Calculations on tetragonal Ce2Ir3PdSi4 (P-4m2) (7.5 GPa) with DFT-HSE06 yield a DOS near EF (about ±0.2 eV) of 0.418 states/eV per atom, a spin polarisation in the vicinity of the Fermi level of 6.43 % and a largest local magnetic moment (spin contribution) of 0.918 Bohr magnetons.
With WC, we obtain for orthorhombic Ru3Ni (Pmm2) a DOS near EF (about ±0.2 eV) of 1.024 states/eV per atom and an average vF of 3.494 10⁵ m/s.
Calculations on orthorhombic Pd3Au3In2 (Pmmm) (-1.5% axial strain in the [001] direction) with DFT (LDA) (remark: doubtful: the k-mesh, or the interpolation on it, may be too coarse) yield a DOS near EF (about ±0.2 eV) of 0.387 states/eV per atom.
Calculations on orthorhombic La4Ir3Zn (Pmm2) with vdW-DF-cx yield a DOS near EF (about ±0.2 eV) of 0.660 states/eV per atom.